Calculated properties

When intermetallic Cu3Zn (P6_3/mmc) is calculated with r2SCAN+SOC, the volume is 11.9 Å³ per atom.